{"compound": "PbSnS2", "space_group": "No. 12", "system": "(010) surface, 8.2-Å-thick slab", "method": "WC", "remark": "doubtful: the cells may differ in a second way, such as a distortion that only some of them made, so their differences needn't come from the stated change", "E_vac − E_CBM [eV]": 3.35}
{"compound": "Cs2NaVO4", "space_group": "No. 11", "system": "(010) surface, 9.2-Å-thick slab", "method": "vdW-DF-cx", "E_vac − E_CBM [eV]": 1.17}
{"compound": "Sb2SeTe2", "space_group": "No. 2", "system": "sheet, thickness of 2 layers", "method": "LDA", "E_vac − E_CBM [eV]": 4.79}
{"compound": "orthorhombic divanadium pentoxide", "space_group": "No. 59", "system": "(100) surface, 3.5-Å-thick slab", "method": "HISS", "E_vac − E_CBM [eV]": 4.74, "observed": "V2O5 (Pmmn): electron affinity 6.46 eV"}
{"compound": "KIrS2", "space_group": "No. 160", "system": "(11-20) surface, 9.2-Å-thick slab", "method": "HISS+SOC", "E_vac − E_CBM [eV]": 2.44}
{"compound": "hafnium(IV) oxide", "space_group": "No. 12", "system": "(100) surface, 5.2-Å-thick slab", "method": "LDA", "E_vac − E_CBM [eV]": 3.17, "observed": "HfO2 (phase not stated): electron affinity 2.7 eV"}
{"compound": "Hg2ZnSe3", "space_group": "P3m1", "system": "(11-20) surface, 4.2 Å film", "method": "r²SCAN", "E_vac − E_CBM [eV]": 4.01}
{"compound": "orthorhombic CsO4I", "space_group": "Pnma", "system": "(001) surface, 7.2 Å film", "method": "HSE06", "E_vac − E_CBM [eV]": 3.66}
{"compound": "Ag2ZrCl6", "space_group": "No. 148", "system": "(10-11) surface, 10.9-Å-thick slab", "method": "mBEEF", "E_vac − E_CBM [eV]": 4.49}
{"compound": "CsGaH4", "space_group": "No. 62", "system": "(100) surface, 14.8-Å-thick slab", "method": "HSE06", "E_vac − E_CBM [eV]": 1.00}
{"compound": "Mg2PbS3", "space_group": "No. 164", "system": "(11-20) surface, 5.7-Å-thick slab", "method": "r²SCAN", "E_vac − E_CBM [eV]": 4.05}
{"compound": "Ag2CdI4", "space_group": "I-42m", "system": "(101) surface, 11.3 Å film", "method": "HISS", "E_vac − E_CBM [eV]": 3.41}